Q: What does r²SCAN+rVV10 give for the (11-20) surface of WC-type NbN in P-6m2 (8.8 Å film) (remark: doubtful: it includes the strain energy of another functional's geometry)?
A: The surface formation energy is 3.55 J m-2.

Q: What does PBE give for a (110)-oriented MoSi2-type CuHf2 surface in I4/mmm (d_slab = 11.0 Å) (remark: doubtful: it includes the strain energy of another functional's geometry)?
A: The surface formation energy is 1.95 J m-2.